DFT-r2SCAN predicts that Pt7Ni2 (space group P-31m) (under an applied pressure of 2.5 GPa) (remark: without LO-TO splitting) has a highest phonon wavenumber at q = 0 (without LO–TO splitting) of 207 cm^-1. PET-OMat-S (machine-learned potential) gives AlBN2 (space group Pmc21) (-1.2% biaxial strain in the (100) plane) an energy difference ΔE with respect to the unstrained lattice of 4.757 meV per atom and an average in-plane stress (tensile positive) of -7.811 GPa.